Calculated properties

methylated a-SiO<sub>2</sub> representing SiOCH, with surface densities of 2.8 nm⁻² for Si-CH<sub>3</sub> and 1.4 nm⁻² for OH, reaction O-H* + SiMe(NMe2)3 → O-SiMe(NMe2)2* + HNMe2 (SiMe(NMe2)3 = tris(dimethylamino)(methyl)silane), 1.45 nm² cell, gas at 10 Pa by transition-state theory on optB88-vdW//r2SCAN+rVV10 (remark: not checked against measurements; one patch of a glass that a learned potential made; the slab may have a lower form) → log10 of the rate coefficient for desorption of the gaseous product in s⁻¹ at 250 °C 12.6
a-Si<sub>3</sub>N<sub>4</sub> with 4.3 NH<sub>2</sub>/nm² and 4.3 NH/nm², reaction Ru(tmm)(CO)3 → Ru(tmm)(CO)2* + CO (Ru(tmm)(CO)3 = tricarbonyl(trimethylenemethane)ruthenium) at a full inhibitor layer of 2,2,6,6-tetramethyl-3,5-heptanedione (enol) (bound by Hthd + NH2* → C11H19O2* + NH3; 1.7 per nm²), less one molecule per cell,, 1.16 nm² cell, gas at 10 Pa by transition-state theory on r2SCAN+rVV10 (remark: not checked against measurements; its edge-sharing tetrahedra may be unusually reactive; one patch of a glass that a learned potential made; the reference layer relaxed to a lower form; the slab has a lower form; with estimated vibrations) → log10 of the rate coefficient for desorption of the gaseous product in s⁻¹ at 250 °C 12.6, log10 of the probability of reaction per gas-surface collision at 250 °C -16.0